| formula | symmetry | system | method | remark | result |
|---|---|---|---|---|---|
| amorphous Si3N4 surface with 4.3 NH2 nm⁻² and 4.3 NH nm⁻² | - | full inhibitor layer of ethanol (bound by EtOH → C2H5O* + H*, opening a bond of the surface), 1.16 nm² cell, 1.7 molecules per nm² | rev-vdW-DF2//r²SCAN+rVV10 | r2SCAN+rVV10 missed its lab check on layers' densities and losses; one more molecule would fit; one patch of a glass that a learned potential made; sensitive to the site; the slab has a lower form; this layer may not form | mean energy of reaction per molecule -1.51 eV; ΔE for re-adding the most weakly bound molecule to the layer -1.49 eV |
| gas-phase ion-pair formation e⁻ + SiCpCl → SiCp⁺ + Cl⁻ + e⁻ | - | - | ωB97M-V//ωB97X-D3(BJ) | not checked against measurements | 0 K thermochemical threshold energy 5.81 eV |
| alpha-quartz SiO2 | P3221, No. 154 | Ir replacing Si (Ir_{Si}), net spin 0 μB at charge +1 and 1 μB at charge 0, in a metastable form at charge 0 | HISS | such barriers missed their lab check, and real ones can be far lower | classical hole capture barrier at charge 0 from the configuration coordinate diagram 0.75 eV; nonradiative hole capture barrier in the Marcus approximation, charge state 0 before capture 0.35 eV |
| gaseous SiH2(nBu) | - | name: butyldihydridosilicon | r²SCAN-D4//ωB97X-D3(BJ) | not checked against measurements | vertical ionisation energy (VIE) 7.96 eV; adiabatic ionization energy (AIE) 6.73 eV; vertical electron affinity (VEA) 0.48 eV; VDE (anion) 1.55 eV |
| NbAl3(213) slab | I4/mmm, No. 139 | outer planes as cut: Al/Al/Nb/Al at depths of 0.0/0.4/0.7/1.1 Å, axes: 3.8 × 3.8 × 8.6 Å | RPBE//rev-vdW-DF2 | not checked against measurements | work function Φ 4.04 eV |
| sinoite (Si2N2O) | - | pair made of a N-on-O antisite defect and H in an interstitial position (N_{O}–H_{i}), charge -1, spin 1/2, about Cs symmetry, nucleus: O with 2 Si at 1.62 to 1.63 Å, 3.81 Å from the atom with the most spin, mean of 2 alike | r²SCAN on HSE06 geometries | this charge is never the stable one; in a test radical the isotropic part was over 25% off the all-electron value | ¹⁷O isotropic hyperfine coupling constant -12.5 MHz; A_dip(¹⁷O) (A∥ = A_iso + 2A_dip) -0.30 MHz |
| added Ru atom in organosilicate glass (SiCOH), methyl-to-silicon ratio 2:3 | - | charge 0, mean over cells' lowest sites | r²SCAN | not checked against measurements; the glass is a bond-switching model | insertion energy relative to bulk Ru 4.20 eV; solution energy relative to a free Ru atom -2.07 eV |
| vapor-phase conversion of RhCl(CO) into RhH(NH2)Cl(CO) via NH3 oxidative addition | - | - | ωB97X-D3(BJ) | - | Hirshfeld stockholder charge of the first reactant's rhodium atom 0.40 e; N–H interatomic distance for the bond undergoing reaction in the second reactant 1.01 Å; BO_Mayer(N–H) of the reacting bond in reactant 2 1.00; q(N) (Hirshfeld, second reactant) -0.33 e |
| baddeleyite (ZrO2) | - | pair made of Cl replacing O and an O vacancy (Cl_{O}–V_{O}), charge -2, spin 1/2, on the O site with 4 Zr at a mean 2.21 Å and the O site with 3 Zr at a mean 2.09 Å, about C1 symmetry, nucleus: Cl with 3 Zr at 2.41 to 2.59 Å and 3 O at 2.67 to 2.73 Å, part of the defect, 4.38 Å from the atom with the most spin | DD-PBE0 on HSE06 geometries | the isotropic part lacks core polarization | ³⁵Cl isotropic hyperfine coupling constant 0.44 MHz; b(³⁵Cl) (with A∥ = a + 2b) 0.28 MHz |
| TiN(001)/amorphous SiO2/TiN(001) with an excess of 1.7 O atoms nm⁻² | - | O atom (bonded to 2 Si at 1.60 to 1.63 Å with an angle of 135°; 3.6 Å into the amorphous SiO2 from the electrode's outer plane) in a stack | PBEsol ΔSCF on r²SCAN geometries | atoms' shifts narrowly missed their lab check; one small model of the interface; the oxide's binding energies are probably too high | O 1s XPS peak position in binding energy (E_F = 0, calibrated to one measured peak) 532.86 eV |
| one He atom on free-standing pristine graphene | - | at the transition state for passing through | r²SCAN+rVV10 | - | max. harmonic vib. freq. of the guest (frozen host) 1947 1/cm; 2nd highest guest harmonic frequency in the rigid-sheet approximation 1943 1/cm; ν‡ along the reaction coordinate (sheet held fixed) 1160 1/cm |
| H on Se's site in free-standing monolayer 1T-HfSe2 | - | - | rev-vdW-DF2 | a shallow level, mostly set by the cell's size; depends on the cell's size; such values missed their lab check | ε(+1/0) − E_v 0.39 eV; E_c − ε(+1/0) 0.18 eV; (+1/0) charge transition level relative to the vacuum level -5.31 eV |
| GaAs | F-43m, No. 216 | ordered alloy formed by replacing 1 out of every 8 Ga atoms with Be, neutral Ga7BeAs8 cell of symmetry F-43m, in shear on (111) along [11-2], other stresses relaxed | r²SCAN | - | relative volume change at 21% shear strain -0.9 %; relative volume change at 24.5% shear strain -1.2 %; relative volume change at 28% shear strain -1.6 %; relative volume change at 31.5% shear strain -2.1 %; relative volume change at 35% shear strain -2.6 %; relative volume change at 38.5% shear strain -3.3 % |
| the gas-phase dissociation AlCl2 → AlCl + Cl | - | - | PBE0-D3(BJ)//ωB97X-D3(BJ) | not checked against measurements | BDE at 0 K 3.11 eV |
| CHOH adsorbed on the Ru(0001) surface at an ethylbenzene precoverage of 1.3 nm⁻² | - | 1.59 nm² cell, PhEt: ethylbenzene | RPBE//rev-vdW-DF2 | the same calculation in rev-vdW-DF2 missed its lab check on clean surfaces; an adsorbed state may be short-lived | formation energy w.r.t. CH4(g) + H2O(g) + H2(g) 2.35 eV |
| bare tungsten(110) | - | HfCl4 adsorbed on a full inhibitor layer of butanal (bound by butanal → C4H7O* + ½ H2; 4.0 per nm²), less one molecule per cell,, 1.48 nm² cell | r²SCAN+rVV10 | - | shortest distance from the molecule's Cl to the surface's W 2.50 Å; d(Hf_mol···O_inh), shortest 2.04 Å; Hf height of the precursor above the pristine layer's top heavy atom -1.7 Å; net QTAIM (Bader) charge of the adsorbed species -0.27 e |
| IrAl | Pm-3m, No. 221 | suspended (110)-oriented film, 0.64 nm in thickness,, 3 atomic layers, with 7.9 F atoms/nm² adsorbed in an ordered layer on the top face, 300 K, current along [001], by projection on atomic spheres | r²SCAN | - | G_ads/G_total (ballistic, adsorbed F) 2.0 %; fraction of the ballistic conductance carried by layer 1 from the top (Al/Ir) 31.3 %; fraction of the ballistic conductance carried by layer 2 from the top (Al/Ir) 29.1 %; fraction of the ballistic conductance carried by layer 3 from the top (Al/Ir) 37.6 % |
| wurtzite ZnO | P63mc | interstitial Co | DD-RSH-CAM | a lower state may be missing; less sure for a partly filled d or f shell; the host's gap may be too wide; this method missed its lab check | ε(+3/+2) − E_v 0.59 eV; E_c − ε(+3/+2) 3.36 eV |
| vapor-phase elimination of atomic Cl from IrCl2(OH) to give IrCl(OH) | - | - | ωB97M-V//ωB97X-D3(BJ) | not checked against measurements; a ground state's spin is unsure | BDE at 0 K 2.61 eV |
| interstitial H in amorphous Ga-Zn oxide (Ga:Zn = 1:1) | - | 162-atom sample no. 5 | r²SCAN + transition-state theory | a learned potential made the glass; the activation energy is too high, to judge by measurements | E_a from an Arrhenius fit of the defect diffusivity over 100–400 °C, charge state +1 0.96 eV; log D_0 (base 10, D_0 in cm²/s) from the Arrhenius relation D = D_0 exp(-E_a/kT), q = +1, 100 to 400 °C -2.1 |
| gas-phase ligand exchange between MoO2Br2 and SiH2I2 to form MoO2BrI and SiH2BrI | - | - | transition-state theory with Eckart tunneling on ωB97M-V//ωB97X-D3(BJ) | not checked against measurements | log10 of the fraction of collisions leading to reaction at 100 °C (high-pressure limit) -19.8; log10 of the fraction of collisions leading to reaction at 200 °C (high-pressure limit) -16.9; log10 of the fraction of collisions leading to reaction at 300 °C (high-pressure limit) -15.0; log10 of the fraction of collisions leading to reaction at 400 °C (high-pressure limit) -13.6 |
| electron-impact cracking of NClBr2 gas to NBr2⁺ + Cl + 2e⁻ | - | - | ωB97M-V//ωB97X-D3(BJ) | not checked against measurements | 0 K thermochemical threshold energy 11.23 eV |
| gas-phase ligand exchange between ZnCl2 and Si2H6 to form ZnHCl and SiH3SiH2Cl | - | - | ωB97X-D3(BJ) | - | change in entropy from reactants to products at 298 K and 1 bar 18.0 J/(mol K); ΔZPVE from reactants to products -1.2 kJ/mol |
| Mo(110), with half a layer of O in threefold hollows (2×1) | - | one impact of a neutral 25 eV Ar atom, incident along the normal, aimed at a point 0.1 Å from the highest Mo atom, on a line that passes 1.77 Å from O 1.1 Å above the top and 1.78 Å from O 1.1 Å above the top, slab at 0 K, depths below the host's highest atom, negative above it | r²SCAN molecular dynamics | one trajectory, not a mean | kinetic energy (KE) of the substrate atoms at a simulation time of 1.2 fs 0.00 eV; kinetic energy (KE) of the substrate atoms at a simulation time of 7.1 fs 0.00 eV; kinetic energy (KE) of the substrate atoms at a simulation time of 13 fs 0.01 eV; kinetic energy (KE) of the substrate atoms at a simulation time of 19.1 fs 0.19 eV; kinetic energy (KE) of the substrate atoms at a simulation time of 27.8 fs 3.23 eV; kinetic energy (KE) of the substrate atoms at a simulation time of 29.3 fs 5.07 eV |